Simulation summary

DFT (r2SCAN) run on MgRh14Ir (P4/mmm) finished: number of electrons in occupied 4d states per Rh atom = 8.2, occupied Rh 4d band center relative to the Fermi level = -3.03 eV, number of electrons in occupied 5d states per Ir atom = 7.8, occupied Ir 5d band center relative to the Fermi level = -3.59 eV
DFT (r2SCAN) run on Mg2Rh4In2B (I4/mmm) finished: number of electrons in occupied 4d states per Rh atom = 8.5, occupied Rh 4d band center relative to the Fermi level = -2.58 eV, number of electrons in occupied 5s states per In atom = 1.2, occupied In 5s band center relative to the Fermi level = -6.48 eV, number of electrons in occupied 5p states per In atom = 2.3, occupied In 5p band center relative to the Fermi level = -3.34 eV
r2SCAN+rVV10 run on C14H8N4S2 (P21/c) finished: number of electrons in occupied 2p states per C atom = 2.5, normalized first moment of the occupied C 2p projected density of states about the VBM = -5.80 eV, number of electrons in occupied 1s states per H atom = 0.6, normalized first moment of the occupied H 1s projected density of states about the VBM = -6.77 eV, number of electrons in occupied 2p states per N atom = 3.3, normalized first moment of the occupied N 2p projected density of states about the VBM = -4.19 eV
r2SCAN+rVV10 run on C16H14N4O2S (P-1) finished: number of electrons in occupied 2p states per C atom = 2.8, normalized first moment of the occupied C 2p projected density of states about the VBM = -5.07 eV, number of electrons in occupied 1s states per H atom = 0.7, normalized first moment of the occupied H 1s projected density of states about the VBM = -5.70 eV, number of electrons in occupied 2p states per O atom = 4.8, normalized first moment of the occupied O 2p projected density of states about the VBM = -4.39 eV
DFT (r2SCAN) run on Pd₂Ni₂Zr₂HfAs₄ (Pm) finished: number of electrons in occupied 4d states per Pd atom = 9.2, occupied Pd 4d band center relative to the Fermi level = -3.79 eV, number of electrons in occupied 4s states per As atom = 1.5, occupied As 4s band center relative to the Fermi level = -12.18 eV, number of electrons in occupied 4p states per As atom = 3.8, occupied As 4p band center relative to the Fermi level = -4.28 eV
DFT (r2SCAN) run on TaBa₂TlO₆ (I4/m) finished: number of electrons in occupied 6s states per Tl atom = 0.7, normalized first moment of the occupied Tl 6s projected density of states about the VBM = -5.80 eV, number of electrons in occupied 6p states per Tl atom = 0.8, normalized first moment of the occupied Tl 6p projected density of states about the VBM = -3.22 eV, number of electrons in occupied 5p states per Ba atom = 5.9, normalized first moment of the occupied Ba 5p projected density of states about the VBM = -10.56 eV
r2SCAN+rVV10 run on AlGaZnTe₄ (I-4) finished: number of electrons in occupied 3d states per Zn atom = 10, normalized first moment of the occupied Zn 3d projected density of states about the VBM = -6.87 eV, number of electrons in occupied 4s states per Ga atom = 1.1, normalized first moment of the occupied Ga 4s projected density of states about the VBM = -6.98 eV, number of electrons in occupied 4p states per Ga atom = 1.9, number of electrons in occupied 3p states per Al atom = 1.8
DFT (r2SCAN) run on Mo₂WV₂ (C2/m) finished: number of electrons in occupied 3d states per V atom = 3.9, occupied V 3d band center relative to the Fermi level = -1.66 eV, number of electrons in occupied 5d states per W atom = 5.0, occupied W 5d band center relative to the Fermi level = -2.57 eV, number of electrons in occupied 4d states per Mo atom = 5.3, occupied Mo 4d band center relative to the Fermi level = -2.40 eV
DFT (r2SCAN) run on Ag8SnSe6 (Pmn21) finished: number of electrons in occupied 4d states per Ag atom = 9.8, normalized first moment of the occupied Ag 4d projected density of states about the VBM = -3.57 eV, number of electrons in occupied 5s states per Sn atom = 1.3, normalized first moment of the occupied Sn 5s projected density of states about the VBM = -8.37 eV, number of electrons in occupied 5p states per Sn atom = 2.1, number of electrons in occupied 4p states per Se atom = 4.8
DFT (r2SCAN) run on Zn₂AuSr₂ (C2/m) finished: number of electrons in occupied 5d states per Au atom = 9.8, occupied Au 5d band center relative to the Fermi level = -4.79 eV, number of electrons in occupied 3d states per Zn atom = 10, occupied Zn 3d band center relative to the Fermi level = -7.46 eV
DFT (r2SCAN) run on Sc₆Ge₂BiTe₃ (C2/m) finished: number of electrons in occupied 3d states per Sc atom = 1.8, occupied Sc 3d band center relative to the Fermi level = -2.48 eV, number of electrons in occupied 4s states per Ge atom = 1.5, occupied Ge 4s band center relative to the Fermi level = -8.52 eV, number of electrons in occupied 4p states per Ge atom = 3.5, occupied Ge 4p band center relative to the Fermi level = -2.07 eV
r2SCAN+rVV10 run on La2Sb5 (P21/m) finished: number of electrons in occupied 5p states per Sb atom = 3.3, occupied Sb 5p band center relative to the Fermi level = -2.55 eV
r2SCAN+rVV10 run on Cs6AuH3F2 (C2/m) finished: number of electrons in occupied 5p states per Cs atom = 6.0, normalized first moment of the occupied Cs 5p projected density of states about the VBM = -8.28 eV, number of electrons in occupied 5d states per Au atom = 9.9, normalized first moment of the occupied Au 5d projected density of states about the VBM = -2.26 eV, number of electrons in occupied 1s states per H atom = 1.6, normalized first moment of the occupied H 1s projected density of states about the VBM = -0.37 eV
DFT (r2SCAN) run on SnY₂Ge (P2₁/m) finished: number of electrons in occupied 4s states per Ge atom = 1.4, occupied Ge 4s band center relative to the Fermi level = -8.70 eV, number of electrons in occupied 4p states per Ge atom = 3.0, occupied Ge 4p band center relative to the Fermi level = -2.63 eV
r2SCAN+U run on Ba3ScNp2O9 (Cm) finished: number of electrons in occupied 5f states per Np atom = 3.7, normalized first moment of the occupied Np 5f projected density of states about the VBM = -1.49 eV, number of electrons in occupied 2p states per O atom = 4.9, normalized first moment of the occupied O 2p projected density of states about the VBM = -3.23 eV
DFT (r2SCAN) run on Zn₄VTi₅ (P4/mmm) finished: number of electrons in occupied 3d states per Ti atom = 3.1, occupied Ti 3d band center relative to the Fermi level = -1.38 eV, number of electrons in occupied 3d states per V atom = 3.9, occupied V 3d band center relative to the Fermi level = -1.71 eV, number of electrons in occupied 3d states per Zn atom = 9.9, occupied Zn 3d band center relative to the Fermi level = -7.27 eV